crystal, symmetry, system, theory, result
tetragonal La5Zn2Sn, I4/mcm, "Cu_Zn defect, 1 in 8", r²SCAN, N(E) within ~0.4 eV of E_F 1.089 states/eV per atom
NbCo4Ni, F-43m, "neutral Ni-on-Co antisite, 24-atom cell", GGA-PBEsol, N(E) within ~0.4 eV of E_F 1.443 states/eV per atom; spin polarisation in the vicinity of the Fermi level -52.73 %; total spin moment per cell 14.51 μ_B; maximum spin magnetic moment on a single atom 1.014 μ_B
tetragonal SrFe2P2(101), I4/mmm, 3.6 Å film, GGA-PBEsol, work function 4.48 eV
Nb2VCN2, P3m1, -, r²SCAN, length of lattice vector a 2.954 Å; unit-cell parameter c 16.12 Å
TaMoCo4, C2/m, "neutral Ta-on-Co antisite (site 3 of 3), 36-atom cell", r2SCAN+rVV10, N(E) within ~0.4 eV of E_F 1.096 states/eV per atom; spin polarisation in the vicinity of the Fermi level -15.79 %; total spin moment per cell 39.74 μ_B; maximum spin magnetic moment on a single atom 1.761 μ_B
TiVSi4, C2/m, -, SevenNet-l3i5 (machine-learned potential), wavenumber of the lowest-lying optical phonon at the Brillouin zone centre (negative if imaginary) 135.0 cm^-1
orthorhombic Cd6SSe2Te3, C222, "neutral V_Se defect, 24-atom cell, from the pure elements", GGA-PBEsol, energy of formation 2.60 eV
hexagonal PdAu3, P63/mmc, -, r²SCAN, N(E) within ~0.2 eV of E_F 0.297 states/eV per atom